r²SCAN gives Mg₆Pt₅Cu [P2/m] a hyperbolic bandwidth of 0.00 eV and a mean ε2 over 800–2500 nm (interband only, no Drude term) of 34.
r²SCAN predicts that Mg₃IrPt₂In₃ [P6̄2m] has a hyperbolic bandwidth of 0.00 eV and a mean ε2 over 800–2500 nm (interband only, no Drude term) of 38.
r²SCAN predicts that Ti₃Nb₄Mo₂ [C2/m] has a hyperbolic bandwidth of 0.00 eV and a mean ε2 over 800–2500 nm (interband only, no Drude term) of 66.
r²SCAN gives Ca3Ni7Al2 [R-3m] a hyperbolic bandwidth of 0.00 eV and a mean ε2 over 800–2500 nm (interband only, no Drude term) of 50.
r²SCAN predicts that Y₂IrAu [P4/mmm] has a hyperbolic bandwidth of 0.00 eV and a mean ε2 over 800–2500 nm (interband only, no Drude term) of 16.
r²SCAN gives Rh2CuSn4 [R-3m] a hyperbolic bandwidth of 0.00 eV and a mean ε2 over 800–2500 nm (interband only, no Drude term) of 29.
r²SCAN predicts that Ca5Pd2Au [I4/mcm] has a hyperbolic bandwidth of 0.00 eV and a mean ε2 over 800–2500 nm (interband only, no Drude term) of 33.
r²SCAN predicts that ZrTiAg₄ [P4/mmm] has a hyperbolic bandwidth of 0.00 eV and a mean ε2 over 800–2500 nm (interband only, no Drude term) of 32.
r²SCAN gives TiTa₆Rh [Amm2] a hyperbolic bandwidth of 0.00 eV and a mean ε2 over 800–2500 nm (interband only, no Drude term) of 43.
r²SCAN gives Sr₂Ga₂Sn₃ [C2/m] a hyperbolic bandwidth of 0.00 eV and a mean ε2 over 800–2500 nm (interband only, no Drude term) of 35.
r²SCAN predicts that SrCaAgZn [Amm2] has a hyperbolic bandwidth of 0.00 eV and a mean ε2 over 800–2500 nm (interband only, no Drude term) of 33.
r²SCAN gives Nb₆Ru₂Al [C2/m] a hyperbolic bandwidth of 0.00 eV and a mean ε2 over 800–2500 nm (interband only, no Drude term) of 60.
r²SCAN predicts that BaCuZn2 [R-3m] has a hyperbolic bandwidth of 0.00 eV and a mean ε2 over 800–2500 nm (interband only, no Drude term) of 25.
r²SCAN predicts that La2Zn2In [Cmmm] has a hyperbolic bandwidth of 0.00 eV and a mean ε2 over 800–2500 nm (interband only, no Drude term) of 32.
r²SCAN predicts that CaRhZn₄ [Pmma] has a hyperbolic bandwidth of 0.00 eV and a mean ε2 over 800–2500 nm (interband only, no Drude term) of 55.
r²SCAN gives La₇Zn₃ [C2/m] a hyperbolic bandwidth of 0.00 eV and a mean ε2 over 800–2500 nm (interband only, no Drude term) of 56.
r²SCAN predicts that Y₂RhSi [Amm2] has a hyperbolic bandwidth of 0.00 eV and a mean ε2 over 800–2500 nm (interband only, no Drude term) of 39.
r²SCAN predicts that Mg₄Al₃ [C2/m] has a hyperbolic bandwidth of 0.00 eV and a mean ε2 over 800–2500 nm (interband only, no Drude term) of 60.
r2SCAN+rVV10 predicts that Sb3As [R-3m] has a hyperbolic bandwidth of 0.00 eV and a mean ε2 over 800–2500 nm (interband only, no Drude term) of 61.
r2SCAN+rVV10 gives Pd₄SnTe₅ [C2/m] a hyperbolic bandwidth of 0.00 eV and a mean ε2 over 800–2500 nm (interband only, no Drude term) of 33.
r²SCAN predicts that Ca₂InGa₂ [C2/m] has a hyperbolic bandwidth of 0.00 eV and a mean ε2 over 800–2500 nm (interband only, no Drude term) of 24.
r²SCAN gives Rh₃PdB₂ [Pm] a hyperbolic bandwidth of 0.00 eV and a mean ε2 over 800–2500 nm (interband only, no Drude term) of 40.
r²SCAN gives Pd₉Sn₂Te [P4/mmm] a hyperbolic bandwidth of 0.00 eV and a mean ε2 over 800–2500 nm (interband only, no Drude term) of 40.
r²SCAN predicts that Y6PSe5 [C2/m] has a hyperbolic bandwidth of 0.00 eV and a mean ε2 over 800–2500 nm (interband only, no Drude term) of 30.
r²SCAN gives Pr₂Ni₂Sn [Immm] a hyperbolic bandwidth of 0.00 eV and a mean ε2 over 800–2500 nm (interband only, no Drude term) of 35.
r²SCAN predicts that LaAgAu₂ [Pmmn] has a hyperbolic bandwidth of 0.00 eV and a mean ε2 over 800–2500 nm (interband only, no Drude term) of 32.
r²SCAN predicts that δ-Ga [R3̄m] has a hyperbolic bandwidth of 0.00 eV and a mean ε2 over 800–2500 nm (interband only, no Drude term) of 132.
r²SCAN predicts that La₂Cu₅Ge₃ [Ibam] has a hyperbolic bandwidth of 0.00 eV and a mean ε2 over 800–2500 nm (interband only, no Drude term) of 37.
r2SCAN+rVV10 gives LaAc₂ThP₄ [P2/m] a hyperbolic bandwidth of 0.00 eV and a mean ε2 over 800–2500 nm (interband only, no Drude term) of 0.59.
r²SCAN predicts that Ir₅In₆ [Immm] has a hyperbolic bandwidth of 0.00 eV and a mean ε2 over 800–2500 nm (interband only, no Drude term) of 30.
r²SCAN predicts that TiCuZn₆ [P4/mmm] has a hyperbolic bandwidth of 0.00 eV and a mean ε2 over 800–2500 nm (interband only, no Drude term) of 32.
r²SCAN predicts that ScHfNi₄Ga₂ [P6̄m2] has a hyperbolic bandwidth of 0.00 eV and a mean ε2 over 800–2500 nm (interband only, no Drude term) of 27.